Calculated properties

At the HSE06 level, Cu2SeS3 [P2_1/m] shows a theoretical band gap of 0.00 eV.